DFT results

InBP2 [P3m1] / PBEsol (remark: doubtful: the average over energy may be far from the value at the Fermi level itself, and can even change the other way) / N(E) within ~0.4 eV of EF 0.152 states/eV per atom